## Ge(111) surface with 2/3 ML of Cl and 1/3 ML of H at a strain of +1%
Our DFT code (LDA) results
remark: counted from the hydrogen-terminated face
change in surface stress (Δf): -0.260 N/m

## Si(111) surface with 2/3 ML of H and 1/3 ML of Cl at a strain of +0.5%
VASP (PBE) results
remark: counted from the hydrogen-terminated face
change in surface stress (Δf): 0.00454 N/m

## diamond (111) with mixed Cl/F/H termination (1/3 ML each) under +2% strain
Our DFT code (LDA) results
remark: counted from the hydrogen-terminated face
change in surface stress (Δf): -2.62 N/m

## −3% strained C-terminated 3C-SiC(111) surface functionalized with ⅔ NC and ⅓ As
PBEsol results
remark: counted from the hydrogen-terminated face
change in surface stress (Δf): -5.54 N/m

## +2.5% strained C-terminated 3C-SiC(111) surface functionalized with ⅔ NC and ⅓ P
Our DFT code (LDA) results
remark: counted from the hydrogen-terminated face
change in surface stress (Δf): -5.13 N/m

## Si(111) terminated with 2/3 CH3 and 1/3 I under +3% strain
PBEsol results
remark: counted from the hydrogen-terminated face
change in surface stress (Δf): -0.262 N/m

## CH3/Ge(111) under +0.5% strain
PBEsol results
remark: counted from the hydrogen-terminated face
change in surface stress (Δf): -0.00305 N/m

## ⅓ Br + ⅓ Cl + ⅓ NC on Si(111) at +1% strain
PBEsol results
remark: counted from the hydrogen-terminated face
change in surface stress (Δf): -0.213 N/m

## CF3/As-modified Ge(111) (θ_CF3 = 2/3, θ_As = 1/3)
PBEsol results
remark: counted from the hydrogen-terminated face
change in surface stress (Δf): 0.430 N/m

## ⅔ CH3 + ⅓ SiH3 on Si(111) at −2.5% strain
Our DFT code (LDA) results
remark: counted from the hydrogen-terminated face
change in surface stress (Δf): -0.384 N/m